Simulation summary

- SnZrF$_6$, 2D form, under an in-plane biaxial strain of -1%: GGA-PBEsol E$_{vac}$ − E$_{VBM}$ 6.95 eV
- PbSb2Te4, sheet: r2SCAN meta-GGA E$_{vac}$ − E$_{VBM}$ 5.28 eV
- ordered W$_{0.5}$Mo$_{0.5}$S$_{1.75}$Se$_{0.25}$, 2D form, under an in-plane biaxial strain of +1%: GGA-PBE (remark: doubtful) E$_{vac}$ − E$_{VBM}$ 5.60 eV
- MoSTe, 2D form: GGA-PBE (remark: doubtful) E$_{vac}$ − E$_{VBM}$ 4.39 eV
- HfBr$_2$, 2D form: r2SCAN meta-GGA E$_{vac}$ − E$_{VBM}$ 4.45 eV
- SnSSe, 2D form: GGA-PBE (remark: doubtful) E$_{vac}$ − E$_{VBM}$ 5.53 eV
- Mo2Te3S, sheet, +4.8% biaxial strain in its plane: optB88-vdW (remark: doubtful) E$_{vac}$ − E$_{VBM}$ 4.75 eV
- ZrSSe, 2D form: DFT-LDA (remark: doubtful) E$_{vac}$ − E$_{VBM}$ 5.86 eV
- MoSeTe, 2D form: LAK (remark: doubtful) E$_{vac}$ − E$_{VBM}$ 5.71 eV
- GeSb$_2$Se$_2$Te$_2$, 2D form: r2SCAN meta-GGA (remark: doubtful) E$_{vac}$ − E$_{VBM}$ 5.99 eV
- SnBiSbTe4, sheet: GGA-PBE E$_{vac}$ − E$_{VBM}$ 5.05 eV
- Mg$_2$SnBr$_6$, 2D form: GGA-PBE E$_{vac}$ − E$_{VBM}$ 6.42 eV